Relaxed structures from a DFT study of these cases:
- a P vacancy with added F near the interface of Al2O3 on In-terminated InP(001)
- a P vacancy near the interface of Al2O3 on In-terminated InP(001)

They can include metastable forms and reference structures, such as a clean host or a free molecule. Learned potentials proposed many of the starting structures, and made any amorphous part.

A periodic cell (Al58H2In56O98P48), relaxed in r2SCAN:
262
Lattice="11.8136 0 0 0 11.8136 0 0.3338 0.4991 31.6408" pbc="T T T"
In 0.367 0.131 0.016
In 6.392 5.598 0.027
O 7.541 10.631 0.019
In 2.694 3.216 0.244
In 11.602 6.193 0.191
In 5.951 0.091 0.343
In 8.986 3.064 0.27
In 8.809 9.129 0.656
In 2.867 9.109 0.915
P 4.455 4.667 1.544
P 7.36 1.729 1.687
P 7.259 7.415 1.705
P 10.498 10.699 1.721
P 1.446 1.644 1.806
P 10.298 4.637 1.753
P 1.374 7.4 1.834
P 4.481 10.641 1.977
In 5.85 3.216 3.148
In 8.911 0.23 3.16
In 11.782 3.139 3.219
In 3.052 6.05 3.212
In 8.796 6.08 3.235
In 11.764 9.092 3.217
In 5.923 8.966 3.275
In 2.9 0.277 3.366
P 7.441 10.519 4.642
P 4.475 1.726 4.723
P 10.304 1.701 4.729
P 1.52 4.591 4.668
P 7.337 4.606 4.715
P 10.317 7.565 4.677
P 1.46 10.507 4.745
P 4.405 7.566 4.753
In 5.952 0.18 6.14
In 11.845 6.098 6.125
In 11.791 0.201 6.184
In 2.966 3.154 6.207
In 8.834 3.16 6.203
In 5.911 6.098 6.212
In 2.939 9.06 6.225
In 8.879 9.059 6.173
P 10.361 4.639 7.63
P 4.454 10.547 7.644
P 1.484 1.665 7.658
P 7.386 1.655 7.672
P 4.436 4.623 7.686
P 1.463 7.564 7.668
P 7.399 7.594 7.66
P 10.337 10.527 7.672
In 2.973 0.197 9.136
In 11.82 3.153 9.126
In 2.954 6.098 9.14
In 8.908 6.126 9.119
In 5.914 9.069 9.133
In 8.877 0.198 9.155
In 5.921 3.145 9.152
In 11.803 9.043 9.15
P 4.439 1.676 10.629
P 10.367 1.676 10.621
P 1.47 4.638 10.617
P 7.439 4.638 10.584
P 4.451 7.561 10.599
P 1.477 10.533 10.601
P 7.391 10.533 10.618
P 10.355 7.568 10.661
In 2.93 9.013 12.04
In 5.957 0.229 12.102
In 2.946 3.163 12.08
In 8.915 3.189 12.089
In 5.985 6.122 12.067
In 8.852 9.059 12.109
In 11.83 11.999 12.117
In 11.836 6.083 12.154
P 4.51 4.614 13.505
P 4.433 10.487 13.455
P 1.464 1.725 13.581
P 7.449 1.729 13.557
P 1.479 7.606 13.621
P 7.416 7.568 13.622
P 10.295 10.556 13.575
P 10.368 4.612 13.656
In 3.087 6.123 14.943
In 2.987 11.979 14.89
In 5.95 3.166 15.049
In 5.942 9.148 15.001
In 8.932 0.319 15.107
In 11.624 8.969 15.074
In 11.687 3.014 15.187
In 8.934 6.126 15.156
P 1.335 10.654 16.328
P 4.723 1.323 16.371
P 1.795 4.407 16.352
P 4.536 7.577 16.525
P 7.298 10.721 16.474
P 7.443 4.551 16.621
P 10.481 7.421 16.73
P 10.487 1.454 16.781
In 2.854 9.112 17.548
In 3.142 2.661 17.647
In 8.85 9.1 17.573
In 6.372 6.428 17.924
In 8.913 2.921 18.111
In 6.096 0.294 18.429
In 1.547 5.731 18.366
O 1.4 7.778 18.392
O 7.29 8.104 18.634
In 0.914 11.777 18.589
O 1.571 1.934 18.875
O 7.75 1.404 19.155
O 4.384 3.359 19.162
O 2.622 10.426 19.189
H 9.526 4.016 19.304
O 8.535 10.261 19.419
O 4.345 0.747 19.74
O 3.291 6.008 19.691
O 5.556 10.235 19.805
O 0.738 4.609 19.942
Al 0.777 8.357 19.89
Al 7.071 9.307 19.923
Al 4.579 4.843 20.002
O 5.989 5.903 19.966
O 11.089 9.243 19.982
Al 1.116 2.891 20.279
Al 3.937 10.918 20.284
O 11.574 11.667 20.301
Al 9.985 10.721 20.376
Al 4.358 2.262 20.76
O 11.768 7.097 20.885
Al 7.918 1.447 20.952
O 11.372 2.487 20.987
O 2.219 8.392 20.982
O 6.213 2.217 21.144
Al 3.067 6.89 21.202
O 9.488 0.516 21.34
O 2.582 2.973 21.276
Al 0.43 5.527 21.41
O 7.101 8.286 21.428
Al 6.168 6.754 21.546
O 4.729 4.077 21.596
O 8.481 3.101 21.703
Al 10.759 8.449 21.655
O 9.436 9.733 21.801
Al 11.313 0.841 21.861
O 3.129 10.705 21.939
Al 10.21 3.291 22.099
Al 6.676 3.7 22.135
O 2.096 5.699 22.131
O 7.249 11.967 22.128
O 4.52 7 22.158
O 4.23 1.188 22.343
O 10.863 4.938 22.345
O 6.909 5.476 22.545
Al 2.071 9.345 22.512
O 1.191 0.96 22.563
Al 3.052 4.136 22.625
O 0.253 9.188 22.649
O 9.703 7.449 22.699
Al 5.907 1.1 22.801
Al 8.3 8.657 22.795
Al 8.866 11.503 23.034
Al 2.797 12.164 23.011
O 10.748 11.565 23.315
O 10.926 2.345 23.422
O 6.44 2.715 23.586
Al 10.221 6.046 23.624
O 2.753 8.164 23.705
O 1.563 3.799 23.779
O 4.122 4.878 23.871
Al 0.999 2.1 23.967
Al 3.742 6.676 24.03
O 8.368 10.026 24.005
Al 11.718 10.323 23.998
O 8.727 1.158 24.149
O 7.463 7.723 24.104
Al 7.322 5.997 24.221
O 1.735 10.466 24.157
O 8.938 5.171 24.422
O 2.736 1.339 24.524
O 6.067 0.454 24.556
O 11.681 6.403 24.56
Al 7.235 1.769 24.819
Al 1.131 5.148 24.908
Al 10.232 1.632 25.057
O 5.105 6.915 25.104
Al 2.306 9.096 25.154
O 12.016 1.463 25.406
Al 4.993 4.803 25.422
O 6.763 4.856 25.437
O 2.57 5.995 25.431
Al 8.028 8.945 25.426
O 10.942 9.591 25.391
O 9.397 7.575 25.787
O 6.253 9.581 25.792
O 10.158 3.32 25.945
Al 8.484 4.12 25.905
Al 11.315 7.809 25.862
Al 3.606 1.561 26.05
Al 5.94 11.292 26.02
O 4.52 3.145 26.115
O 7.731 2.518 26.288
O 1.197 8.366 26.292
O 3.604 9.032 26.268
Al 5.245 8.22 26.354
O 9.672 0.456 26.459
O 0.99 4.355 26.495
O 4.47 11.96 26.714
Al 10.252 10.527 26.893
Al 0.676 1.047 27.019
O 8.61 9.694 26.99
O 4.52 5.432 27.128
Al 2.618 5.176 27.168
O 11.143 6.563 27.184
O 12.024 11.225 27.214
O 2.309 1.577 27.298
Al 11.338 3.639 27.25
Al 9.375 6.611 27.266
O 6.755 7.491 27.331
O 6.824 12.096 27.361
O 8.725 4.998 27.457
Al 8.362 1.202 27.558
Al 2.558 8.264 27.637
Al 4.794 3.74 27.884
O 11.444 2.046 28.052
O 2.022 6.571 28.113
O 4.401 7.873 28.161
Al 5.724 6.313 28.258
O 3.045 3.902 28.399
Al 7.887 8.752 28.374
O 10.886 9.379 28.387
Al 5.294 0.518 28.479
Al 0.358 6.179 28.537
O 4.814 2.188 28.601
O 6.278 4.582 28.572
O 8.779 2.599 28.746
O 11.652 4.497 28.825
O 8.998 7.369 28.764
O 1.978 9.625 28.774
Al 0.366 10.46 28.773
Al 2.995 2.033 28.935
Al 7.987 4.167 28.919
O 6.487 9.694 29.025
O 9.028 12.007 28.996
O 3.627 12.032 29.287
Al 10.371 1.337 29.37
Al 5.251 8.59 29.575
Al 10.217 8.334 29.735
O 11.681 7.165 29.82
O 11.626 11.803 29.841
O 8.757 9.474 29.899
Al 2.993 10.57 29.903
Al 7.77 11 29.875
O 6.337 12.161 29.93
O 5.922 6.983 29.96
O 1.679 2.207 30.135
Al 0.478 3.509 30.18
O 8.11 4.752 30.624
O 4.118 9.386 30.599
O 10.824 2.519 30.739
H 4.233 2.895 30.9
O 1.236 4.733 31.212
O 2.028 10.855 31.333
O 10.463 8.274 31.518
